DFT results

Task: estimate the DFT-r2SCAN result for TiVO4 (#11).
Answer: net magnetic moment μ 0.17 μ_B/atom